Task: estimate the HSE06-D3//r²SCAN+rVV10 result for Hf(NMe2)4 adsorbed on hydroxylated monoclinic HfO2(-111), with 2.3 terminal OH, 2.3 bridging OH and 2.3 H2O per nm² (coverage 0.76 per nm², reacted: split into HfC6H19N3 (with H from the surface, on Hf and O) and C2H7N (with H from the surface, unbound), 1 Hf-N bond opened) (remark: not checked against measurements; other products may be lower).
Answer: E$_{ads}$ for reactive adsorption from the gas phase (negative if exothermic) -4.18 eV

Q: What does HSE06-D3(BJ)//r²SCAN+rVV10 give for the reaction ethanedithiol → C2H5S2* + H* (by S-H scission; ethanedithiol = 1,2-ethanedithiol) on non-crystalline Al$_2$O$_3$ with 7.2 surface OH groups per square nanometer (1.11 nm² supercell) (remark: r2SCAN+rVV10 missed its lab check on barriers; one patch of a glass that a learned potential made; the slab has a lower form)?
A: The activation barrier relative to the adsorbed state is 0.69 eV and the ΔE‡ relative to the separated reactants is -0.42 eV.

Task: estimate the B2GP-PLYP-D3(BJ)//ωB97X-D3(BJ) result for the gas-phase dissociative ionization e⁻ + SbH2(NHMe) → SbH2 + NHMe⁺ (rearranged) + 2 e⁻ (remark: not checked against measurements).
Answer: 0 K thermochemical limit for the reaction 8.25 eV

Q: What does DD-RSH-CAM give for interstitial As in ceria (CeO2) in Fm-3m (remark: a lower state may be missing; r2SCAN misplaces the host's 4f levels; an unsure finite-size correction; this method missed its lab check)?
A: The (+3/+5) CTL above the VBM is 2.25 eV and the (+3/+5) CTL below the CBM is 2.89 eV.

Task: estimate the r²SCAN + T-matrix and Boltzmann transport result for $\mathrm{P_{B}}$ in cubic BAs in F$\bar{4}$3m, no. 216 (q = +2, defect density 1×10²⁰ cm⁻³, without phonon-carrier scattering) (remark: this method missed its lab check on dopants that give free carriers).
Answer: κ$_L$ at 200 K 384 W m-1 K-1, κ$_L$ at 400 K 239 W m-1 K-1 and κ$_L$ at 600 K 175 W m-1 K-1

Q: What does ωB97X-D3(BJ) give for gaseous InBr2⁺ (singlet, cation of: indium dibromide)?
A: The distance from central In to ligand Br is 2.329 Å and the angle Br-In-Br is 180 °.

Task: estimate the PBEsol on r²SCAN+rVV10 geometries result for a w-GaN(0001) capacitor (Ir(111) electrodes, shorted, V = 0) (8 cation layers thick, fcc Ir strained to match the film, abrupt interfaces, single domain) (remark: the same calculation in r2SCAN+rVV10 missed its lab check; includes any change in the interface's bonding).
Answer: ferroelectric modulation of the electron barrier height (polarisation away from minus towards the electrode) -0.53 eV

Task: estimate the ωB97M-V//ωB97X-D3(BJ) result for the gas-phase dissociation InCl2(NH2)⁺ → InCl(NH2)⁺ + Cl (remark: not checked against measurements).
Answer: dissociation energy (T = 0 K) 1.92 eV

Q: What does r²SCAN give for $\mathrm{B_{i}}$ in ordered Hf$_{0.5}$Zr$_{0.5}$O$_2$ in P$\bar{1}$, no. 2 (ordered alloy)?
A: The net atomic charge of B from Bader analysis, defect charge state +3 is 2.40 e, the net atomic charge of B from Bader analysis, defect charge state +1 is 1.16 e, the net atomic charge of B from Bader analysis, defect charge state 0 is 0.90 e and the net atomic charge of B from Bader analysis, defect charge state -1 is 0.29 e.

Q: What does optB88-vdW//rev-vdW-DF2 give for the reaction 3 MoCl5(g) + SiCl4(g) + 19/2 H2(g) → Mo3Si(s) + 19 HCl(g) (remark: this method missed its lab check, putting depositions too far uphill)?
A: The reaction energy (electronic) is 5.14 eV, the Δ$_r$G at 200 °C, p$_i$ = 1 bar for every gas is 1.34 eV, the Δ$_r$G at 300 °C, p$_i$ = 1 bar for every gas is 0.55 eV and the Δ$_r$G at 400 °C, p$_i$ = 1 bar for every gas is -0.24 eV.

Q: What does rev-vdW-DF2 give for SiCl$_2$F* → SiClF* + Cl* on C49 TiSi$_2$(021) (Si-terminated, a < c < b setting) (remark: this method missed its lab check; the barrier may be too low, as DFT didn't follow the whole path)?
A: The energy barrier for the surface reaction from the adsorbed initial state is 0.42 eV.

Task: estimate the HSE result for amorphous In-Zn-O (In:Zn = 1:3) containing one interstitial N$_2$ molecule (at a site beside a void where it rests at charge 0 as an N2 molecule, with N bonded to Zn at 2.23 Å, and N bonded to Zn at 2.38 Å, Fermi level at the conduction band minimum, against N2 gas) (remark: a learned potential made the glass; not checked against measurements; without dispersion; one site in one model).
Answer: defect formation energy, q = 0 2.86 eV

Task: estimate the r²SCAN-D4//ωB97X-D3(BJ) result for the gas-phase ion-pair formation e⁻ + SiCl(NH3) → Si(NH3)⁺ + Cl⁻ + e⁻ (remark: not checked against measurements).
Answer: 0 K thermochemical limit for the reaction 7.34 eV

Task: estimate the ωB97X-D3(BJ) result for gaseous WF3Cl⁻ (doublet, anion of: chlorotrifluorotungsten).
Answer: zero-point vibrational energy 0.186 eV, lowest harmonic vibrational frequency 105 1/cm and largest harmonic wavenumber 666 1/cm

Q: What does ωB97M-V//r²SCAN+rVV10 give for (3-dimethylaminopropyl)dimethylindium adsorbed on hydroxylated wurtzite ZnO(0001), with 5.6 bridging OH per nm² (coverage 0.92 per nm², intact) (remark: not checked against measurements; partly dissociated, with a bond stretched by over 18%; the slab has an unscreened polarization field; a bond of the surface opens)?
A: The E$_{ad}$ (negative values indicate attraction to the surface) is -1.95 eV.

Task: estimate the RPBE//r²SCAN+rVV10 result for the reaction N (adatom) + Si (top layer) → N (top layer) + Si (adatom) (an adatom's exchange into the top layer) on clean Si(001)-2x1 with its in-plane lattice constant changed by −1.5% (2.29 nm² surface cell) (remark: not checked against measurements).
Answer: E$_a$ 0.85 eV, reverse reaction barrier 0.46 eV and max(E$_j$ − E$_i$) over all states i and later states j of the reaction path 0.92 eV